AsFr4PZn in No. 160 / optB86b-vdW / energy of mixing from Fr4ZnP2 and Fr4ZnAs2 in the R-3m structure 0.650 meV/atom